DFT results

LAK + Landauer transport run on S impurity in the Σ19 (116)[1-10] symmetric tilt boundary of bcc molybdenum, interstitial solute, N/A = 3.27 nm⁻² (remark: the same calculation in r2SCAN missed its lab check on pure metals' clean boundaries; the solute changed the boundary's structure; may not be converged) finished: additional specific resistance due to the solute = 0.329 fΩ m², AR = 1.23 fΩ m², average reflection probability R = 59.4 %, Landauer conductance divided by cross-sectional area = 0.4847 ×10¹⁵ S/m²
r²SCAN + Landauer transport run on Mn at the Σ5 [001] symmetric tilt grain boundary with (310) boundary plane in fcc Cu, substitutional solute on the Cu site, 1.24 atoms nm⁻² (remark: this method missed its lab check on pure metals' clean boundaries; the functionals differ widely on the added resistance; what a magnetic solute adds depends strongly on the functional; may not be converged) finished: additional specific resistance due to the solute = 0.011 fΩ m², AR = 0.164 fΩ m², average reflection probability R = 15.8 %, Landauer conductance divided by cross-sectional area = 0.9639 ×10¹⁵ S/m²
r²SCAN + Landauer transport run on O interstitial solute at the 64° (8 -9 1 12)/(3 2 -5 -18) asymmetric GB in hcp-Ru, site ranked 151 of 159 by stability with a machine-learned interatomic potential (1 = most stable), 0.8 solute atoms/nm² (remark: this method missed its lab check on pure metals' clean boundaries) finished: additional specific resistance due to the solute = 0.064 fΩ m², AR = 0.756 fΩ m², R̄ (incident from (8 -9 1 12) grain) = 55.7 %, R̄ (incident from (3 2 -5 -18) grain) = 57.5 %, Landauer conductance divided by cross-sectional area = 0.7489 ×10¹⁵ S/m²
PBEsol + Landauer transport run on Ag at the Σ5 [001] symmetric tilt grain boundary with (210) boundary plane in fcc Rh, substitutional solute on the Rh site, 3.1 atoms nm⁻² (remark: the same calculation in r2SCAN missed its lab check on pure metals' clean boundaries; may not be converged) finished: additional specific resistance due to the solute = 0.095 fΩ m², AR = 0.412 fΩ m², average reflection probability R = 49.1 %, Landauer conductance divided by cross-sectional area = 1.191 ×10¹⁵ S/m²